Task: estimate the r2SCAN+rVV10 result for Ni2CoSe4 (space group Cm).
Answer: calculated VBM–CBM gap 0.00 eV

Task: estimate the DFT (r2SCAN) result for TaNb₃Ga₂C₂ (space group P3m1).
Answer: density 8.99 g/cm3, energy relative to the most stable decomposition products 6 meV per atom, atomisation energy per atom 6.62 eV atom⁻¹ and Fermi-level density of states 0.41 per eV per atom

Task: estimate the DFT (r2SCAN) result for BaCdGa₄O₈ (space group Imm2).
Answer: bulk modulus K 101 GPa

Task: estimate the DFT (r2SCAN) result for Fe₃Rh₅ (space group Cmmm).
Answer: bulk modulus K 221 GPa

Task: estimate the Boltzmann equation in r2SCAN result for SnSi₂O₆ (space group C2/c).
Answer: off-diagonal fraction κ_OD/κ_L at 300 K (BTE, r2SCAN) 2.44 %, κ_L,max/κ_L,min at 300 K (r2SCAN, BTE) 1.63, lowest principal lattice thermal conductivity at 300 K from the phonon Boltzmann equation with r2SCAN force constants 9.99 W/m-K, mean relative phonon linewidth at 300 K (BTE, r2SCAN) 1.18 % and Tr(κ_L)/3 (r2SCAN, T = 300 K) 12.8 W/m-K

Q: What does phonons alone in PBEsol, at 300 K give for Sr2PtIn3 (space group Cm)?
A: The 300 K mean free path of conduction electrons is 9.7 nm.

Task: estimate the DFT (r2SCAN) result for Fe3Pd5 (space group Cmmm).
Answer: shear elastic modulus 66 GPa and Young's modulus 177 GPa

Q: What does DFT (r2SCAN) give for Fe₃Ni₁₃ (space group P-6m2)?
A: The shear elastic modulus is 102 GPa and the Young's modulus is 264 GPa.

Q: What does DFT (r2SCAN) give for Cs₂CdSnTe₄ (space group I-42m)?
A: The shear elastic modulus is 9 GPa and the Young's modulus is 23 GPa.

Q: What does DFT (r2SCAN) give for Lu₂MnSe₄ spinel?
A: The spin-spiral energy gain over the lowest collinear state is 0.1 meV per magnetic atom.

Task: estimate the AMSET (on r2SCAN's bands) result for InAlSeS2 (space group Cmc21).
Answer: electron mobility (μ_e) in the PD 77.5 cm2/V·s and μ_h (photodiode) 7.9 cm2/V·s

Task: estimate the AMSET without the carriers' screening of phonons (r2SCAN's bands fitted to HSE06's, with spin-orbit coupling) result for SiTeS (space group P-1) (temperature: 600, bands: hse06, carriers: holes, doping: 19).
Answer: thermoelectric power from AMSET for 10¹⁹ holes/cm³ at 600 K 515 μV K⁻¹

Task: estimate the DFT (r2SCAN) result for HfZr2N (space group P63/mmc).
Answer: transport spin polarization (negative if minority spins dominate) 0.00 %, lowest intraband plasma frequency over all polarization directions 2.94 eV, largest principal value of the plasma frequency tensor 3.80 eV, electron mean free path–resistivity product λρ_0 13.9 10⁻¹⁶ Ω m², ρ × λ (best axis) 11.9 10⁻¹⁶ Ω m² and ρ × λ (worst-case axis) 20.7 10⁻¹⁶ Ω m²

Q: What does phonons alone in r2SCAN, at 300 K give for LaNiC2 (space group Amm2)?
A: The electronic mean free path ℓ at T = 300 K from r²SCAN, with any spin–orbit coupling correction included is 2.4 nm and the resistivity due to electron-phonon scattering at 300 K is 78.71 μΩ cm.

Task: estimate the r2SCAN with spin-orbit coupling result for HfMoAl₆ (space group P4/mmm).
Answer: signed inversion gap at the r2SCAN level (positive if normal, negative if inverted) -2.41 eV

Q: What does DFT (r2SCAN) give for FeIr₃ (space group Pm-3m)?
A: The volume per atom is 13.8 A^3/atom.

Q: What does r2SCAN+rVV10 give for BiZn₂VO₆ (space group P-1)?
A: The maximum M_2 (longitudinal acoustic mode) is 12.74 10⁻¹⁵ s³/kg, the highest value of the Brillouin figure n⁷p²/(ρv) is 571 10⁻⁹ m² s/kg, the pressure dependence of the mean index of refraction d⟨n⟩/dP is 9.19 10⁻³ per GPa and the max. stress optical coefficient (SOC) is 14.65 per TPa.

Q: What does the Boltzmann equation for a metal (r2SCAN, scaled by Ziman's formula, with PBEsol's spin-orbit correction) give for ScPtZn (space group Cmcm)?
A: The ρ_ph(77 K) from Ziman's formula (r2SCAN, with any SOC correction) is 3.00 μΩ cm.

Q: What does DFT (r2SCAN) give for Ca₆TiO₈ (space group Fm-3m)?
A: The shear elastic modulus is 78 GPa and the Young's modulus is 190 GPa.

Q: What does r2SCAN+rVV10 give for Ta₃B₂ (space group P4/mbm)?
A: The volume per atom is 12.5 A^3/atom.

Q: What does Boltzmann equation in r2SCAN give for SrZrP₂ (space group R-3m)?
A: The off-diagonal fraction κ_OD/κ_L at 600 K (BTE, r2SCAN) is 3.00 % and the mean relative phonon linewidth at 600 K (BTE, r2SCAN) is 2.20 %.

Q: What does r2SCAN+U give for Mg₃Ga₂Se₆ (space group R3)?
A: The shear elastic modulus is 17 GPa and the Young's modulus is 45 GPa.

Q: What does Boltzmann equation in the hybrid HSE06 give for Mg₄CdS₅ (space group I-4m2)?
A: The proportion of lattice thermal conductivity due to interband phonon tunnelling at 300 K (Boltzmann transport, HSE06) is 1.18 %, the lattice thermal conductivity anisotropy ratio κ_max/κ_min at 300 K (BTE, HSE06) is 2.49, the HSE06-BTE phonon thermal conductivity at 300 K, minimised over all directions is 6.30 W/m-K, the average frequency-normalised phonon broadening at 300 K at the HSE06 level is 0.9 % and the HSE06-BTE ⟨κ_l⟩ at 300 K is 12.58 W/m-K.

Task: estimate the derived from AMSET without the carriers' screening of phonons (r2SCAN's bands fitted to HSE06's, with spin-orbit coupling), and from the phonons' Boltzmann equation (r2SCAN+rVV10) result for Mg₂TaN₃ (space group Cmc2₁).
Answer: peak p-type ZT at 900 K with the lattice thermal conductivity scaled from 300 K 0.055